Simulation summary

Within r2SCAN+rVV10, the reaction O-HfCl3* + iPrOH → O-HfCl2(OiPr)* + HCl (co-reactant's ligand exchange; following O-H* + HfCl4 → O-HfCl3* + HCl; the grafted Hf is bonded to one O and one OH of the surface) on SiO2(101) surface (α-cristobalite) bearing 4.9 OH/nm² as single silanols (1.63 nm² simulation cell) (remark: this method missed its lab check on barriers) is found to have an activation barrier (from the adsorbed state) of 0.96 eV, a transition-state energy (relative to the separated reactants) of -0.28 eV, a reverse barrier (from the adsorbed products) of 0.07 eV and an overall barrier (largest rise from any state to a later one, desorption included) of 1.25 eV.
Within ωB97M-V//r2SCAN+rVV10, the reaction H* + H* → H2(g) (recombinative desorption) with one atom from each of two neighbouring top atoms that aren't dimerised (SiH-H and GeH-H) on H-passivated Si(001)-(2×1) (2.36 nm² simulation cell) (remark: r2SCAN+rVV10 missed its lab check on barriers; a lower path may exist) is found to have an activation barrier of 2.62 eV and a reverse barrier (from the adsorbed products) of 2.50 eV.